At the DFT (r2SCAN) level, the (21-31) surface of HfNi2Zn3 [P6/mmm] (no spin) shows a surface formation energy of 1.82 J m-2.
At the r²SCAN+rVV10 level, Ge$_{11}$MoTe$_{8}$Se$_{4}$(0001) surface [#156] shows a surface formation energy of 0.32 J m-2.
At the DFT (r2SCAN) level, Ag$_{47}$S$_{24}$I(001) surface [#10] shows a surface formation energy of 0.34 J m-2.
According to DFT (r2SCAN), the (10-10) surface of HfReSi [P-62m] has a surface formation energy of 2.99 J m-2.
At the r²SCAN+rVV10 level, ordered IrSb$_{1.5}$As$_{1.5}$(31-42) surface [#148] shows a surface formation energy of 1.42 J m-2.
According to DFT (r2SCAN), the (100) surface of Zn(IO3)2 [Pa-3] has a surface formation energy of 0.26 J m-2.
At the r²SCAN+rVV10 level, the (100) surface of Ta2FeIrGeSb [Pmn21] (no spin) shows a surface formation energy of 2.65 J m-2.
At the r²SCAN+rVV10 level, PdAlTe$_{2}$(0001) surface [#166] shows a surface formation energy of 0.14 J m-2.
According to DFT (r2SCAN), the (100) face of Ca$_{12}$Al$_{14}$O$_{33}$ (C12A7) [#82] has a surface formation energy of 1.17 J m-2.
At the DFT (r2SCAN) level, the (001) surface of PdCu6Au6Zn3 [P4/mmm] shows a surface formation energy of 0.88 J m-2.
According to DFT (r2SCAN), ScCuSb(01-12) surface [#160] has a surface formation energy of 1.25 J m-2.
According to DFT (r2SCAN), La$_{8}$PdTa$_{6}$MoO$_{32}$(001) surface [#1] (remark: may be polar) has a surface formation energy of 1.09 J m-2.
At the DFT (r2SCAN) level, the (010) surface of HfGeO4 [P21/c] shows a surface formation energy of 0.27 J m-2.
According to DFT (r2SCAN), Na$_{4}$Pt$_{7}$Ga$_{6}$(111) surface [#229] has a surface formation energy of 0.98 J m-2.
According to DFT (r2SCAN), Os$_{2}$TaSi(110) surface [#225] has a surface formation energy of 1.22 J m-2.
At the DFT-LDA level, Y$_{4}$Hf$_{5}$N$_{10}$(211) surface [#10] shows a surface formation energy of 1.42 J m-2.
At the r²SCAN+rVV10 level, the (001) surface of ZrSb2 [P4/nmm] shows a surface formation energy of 0.19 J m-2.
At the DFT (r2SCAN) level, Co$_{2}$NiSi$_{6}$(101) surface [#71] (spin polarisation off) shows a surface formation energy of 1.59 J m-2.
According to DFT (r2SCAN), LaBiMgTiO$_{6}$(01-12) surface [#146] has a surface formation energy of 0.97 J m-2.
At the DFT (r2SCAN) level, ordered Ga$_{0.25}$Al$_{0.75}$Sb$_{0.25}$As$_{0.75}$(122) surface [#25] shows a surface formation energy of 0.74 J m-2.
According to DFT (r2SCAN), CoNiSi$_{2}$(010) surface [#4] (spin polarisation off) has a surface formation energy of 1.48 J m-2.
According to DFT (r2SCAN), LuPa$_{3}$N$_{4}$(001) surface [#129] has a surface formation energy of 1.59 J m-2.
At the DFT (PBEsol) level, the (10-11) face of ReB$_{3}$ (rhenium triboride) [#187] shows a surface formation energy of 3.78 J m-2.
At the DFT (r2SCAN) level, ZnGa$_{2}$TeS$_{3}$(01-1) surface [#1] shows a surface formation energy of 0.47 J m-2.
According to DFT (r2SCAN), La$_{3}$Al$_{8}$C$_{8}$(0001) surface [#164] has a surface formation energy of 1.08 J m-2.
At the DFT (r2SCAN) level, Al$_{2}$V$_{4}$O$_{9}$(0001) surface [#165] shows a surface formation energy of 1.72 J m-2.
According to DFT (PBEsol), TaNi$_{2}$Ru(001) surface [#63] (spin polarisation off) has a surface formation energy of 2.74 J m-2.
According to DFT (r2SCAN), V$_{5}$Mn$_{4}$Fe$_{2}$(001) surface [#123] has a surface formation energy of 2.84 J m-2.
At the DFT (r2SCAN) level, Nb$_{11}$VSi$_{11}$B(231) surface [#44] shows a surface formation energy of 1.53 J m-2.
At the DFT (r2SCAN) level, Mg$_{4}$Ag$_{3}$Tl(110) surface [#123] shows a surface formation energy of 0.78 J m-2.
According to DFT (r2SCAN), ordered Cd$_{0.5}$Zn$_{0.5}$GeAs$_{2}$(101) surface [#82] has a surface formation energy of 0.63 J m-2.
According to r²SCAN+D4, LiSbS$_{2}$(101) surface [#62] has a surface formation energy of 0.39 J m-2.